First-principles data

r²SCAN on HSE06 geometries predicts that a B dopant on an Al site complexed with a vacancy on the Al sublattice in aluminum nitride (charge -1, spin 1, about C1 symmetry, nucleus: Al with 4 N at 1.88 to 1.94 Å, 1.94 Å from the atom with the most spin) (remark: the isotropic part lacks core polarization) has an a_iso(²⁷Al) of -14.1 MHz and a ²⁷Al dipolar hyperfine coupling b (A∥ = a_iso + 2b) of 0.27 MHz. DD-PBE0 on HSE06 geometries gives a F dopant on an O site complexed with a N dopant on an O site in α-aluminium oxide (charge +1, spin 1/2, about C1 symmetry, nucleus: Al with 4 O at 1.78 to 1.94 Å and 1 N at 1.88 Å, 1.88 Å from the atom with the most spin) (remark: the isotropic part lacks core polarization) an a_iso(²⁷Al) of -29.4 MHz and a ²⁷Al dipolar hyperfine coupling b (A∥ = a_iso + 2b) of 1.39 MHz.